DFT results

NbMoCu (P4/nmm) by DFT-PBEsol => min. optical phonon freq. at Γ (imag. as negative) 96.84 cm-1
Sn$_{4}$PbMgSe$_{3}$S$_{3}$ (No. 10) by DFT-PBEsol => average bond length from Se to its 6 closest atoms 2.910 Å, average bond length from S to its 6 closest atoms 2.911 Å